crystal	symmetry	case	theory	remark	result
V2MoGe6	C222	-	HSE06	-	density of states within about 0.4 eV of the Fermi level 0.323 states/eV per atom
Sr2MnTeO6	I4/m	-	r2SCAN	not the ground state	largest spin moment on one atom 4.309 μB
NbMo2Se2Te4	P3m1	neutral Te vacancy (site 3 of 4), 36-atom cell, from the pure elements	rVV10	-	defect formation energy 2.39 eV
Sr2Au4AlSn3	P-4m2	Eu_Sr, substituted fraction x = 1/6	r2SCAN	-	density of states within about 0.4 eV of the Fermi level 0.509 states/eV per atom; spin polarisation near the Fermi level 29.26 %; net spin moment of the cell 6.933 μB; largest spin moment on one atom 6.497 μB